DFT results

r²SCAN run on Ag2P2O7 (space group C2/m) finished: shear modulus = 34 GPa, Young's modulus = 91 GPa